First-principles data

Compound & System & Theory & Remark & Result \\
\hline
splitting of surface-bound Al(N(CH$_{3}$)$_{2}$)2(Me-amd) into the adsorbates Al(N(CH$_{3}$)$_{2}$)2 and Me-amd on CoAl(110) terminated by a mixed Al–Co layer & Me-amd: N,N'-dimethylacetamidinate & rev-vdW-DF2 & the program warned about an electronic state & aluminum-nitrogen distance in the activated complex (bond being broken) 2.64 Å; ν‡ (magnitude of the imaginary frequency, fixed slab) 79 cm⁻¹; net QTAIM charge on the adsorbate in the transition state -0.16 e; zero-point energy contribution to the forward activation barrier -0.02 eV \\
Al/Ni-terminated NiAl(110): Al(Me-amd)Cl2* -> AlCl2* + Me-amd* & Me-amd: N,N'-dimethylacetamidinate & rev-vdW-DF2 & - & aluminum-nitrogen distance in the activated complex (bond being broken) 2.85 Å; ν‡ (magnitude of the imaginary frequency, fixed slab) 21 cm⁻¹; net QTAIM charge on the adsorbate in the transition state -0.46 e; zero-point energy contribution to the forward activation barrier -0.01 eV \\
the reaction Al(dmap)* → Al* + dmap* on Al-terminated θ-CuAl2(001) & dmap: 1-dimethylamino-2-propoxide & rev-vdW-DF2 & DFT didn't follow the whole path & aluminum-nitrogen distance in the activated complex (bond being broken) 2.15 Å; ν‡ (magnitude of the imaginary frequency, fixed slab) 176 cm⁻¹; net QTAIM charge on the adsorbate in the transition state -0.44 e; zero-point energy contribution to the forward activation barrier -0.02 eV \\
N(CH$_{3}$)$_{2}$ ligand loss from Al(N(CH$_{3}$)$_{2}$)F* to give AlF* and N(CH$_{3}$)$_{2}$* on the Al-terminated (110) surface of Al$_{3}$Ta & - & rev-vdW-DF2 & - & aluminum-nitrogen distance in the activated complex (bond being broken) 2.82 Å; ν‡ (magnitude of the imaginary frequency, fixed slab) 190 cm⁻¹; net QTAIM charge on the adsorbate in the transition state -0.75 e; zero-point energy contribution to the forward activation barrier -0.04 eV \\
cleavage of the N,N'-dimethylacetamidinate ligand from adsorbed AlH(Me-amd) on Al/Sc-terminated Al$_{3}$Sc(111) (both fragments remaining adsorbed) & Me-amd: N,N'-dimethylacetamidinate & rev-vdW-DF2 & DFT didn't follow the whole path & aluminum-nitrogen distance in the activated complex (bond being broken) 2.00 Å; ν‡ (magnitude of the imaginary frequency, fixed slab) 120 cm⁻¹; net QTAIM charge on the adsorbate in the transition state -0.65 e; zero-point energy contribution to the forward activation barrier -0.02 eV \\
the reaction AlH(N(CH3)3)* → AlH* + N(CH3)3* on Al/Ir-terminated IrAl(110) & - & rev-vdW-DF2 & the saddle has no imaginary mode on a rigid slab & aluminum-nitrogen distance in the activated complex (bond being broken) 3.23 Å; net QTAIM charge on the adsorbate in the transition state 1.16 e; zero-point energy contribution to the forward activation barrier -0.03 eV \\
N(CH3)2 ligand loss from Al(N(CH3)2)Cl2* to give AlCl2* and N(CH3)2* on aluminum-terminated γ-TiAl(110) & - & rev-vdW-DF2 & - & aluminum-nitrogen distance in the activated complex (bond being broken) 3.23 Å; ν‡ (magnitude of the imaginary frequency, fixed slab) 88 cm⁻¹; net QTAIM charge on the adsorbate in the transition state -1.50 e; zero-point energy contribution to the forward activation barrier -0.05 eV \\
reaction Al(N(CH3)2)2(EtCp)* → Al(N(CH3)2)(EtCp)* + N(CH3)2* on Al-terminated RuAl(100) & - & rev-vdW-DF2 & - & aluminum-nitrogen distance in the activated complex (bond being broken) 3.19 Å; ν‡ (magnitude of the imaginary frequency, fixed slab) 114 cm⁻¹; net QTAIM charge on the adsorbate in the transition state -1.87 e; zero-point energy contribution to the forward activation barrier -0.04 eV \\
N(CH$_{3}$)$_{2}$ ligand loss from Al(N(CH$_{3}$)$_{2}$)F* to give AlF* and N(CH$_{3}$)$_{2}$* on the Al-terminated (110) surface of Al$_{3}$Ti & - & rev-vdW-DF2 & - & aluminum-nitrogen distance in the activated complex (bond being broken) 2.94 Å; ν‡ (magnitude of the imaginary frequency, fixed slab) 150 cm⁻¹; net QTAIM charge on the adsorbate in the transition state -0.94 e; zero-point energy contribution to the forward activation barrier -0.04 eV \\
reaction Al(N(CH3)2)(CH3)2* → Al(CH3)2* + N(CH3)2* on Mo(321) & - & rev-vdW-DF2 & - & aluminum-nitrogen distance in the activated complex (bond being broken) 2.56 Å; ν‡ (magnitude of the imaginary frequency, fixed slab) 138 cm⁻¹; net QTAIM charge on the adsorbate in the transition state -0.29 e; zero-point energy contribution to the forward activation barrier -0.02 eV \\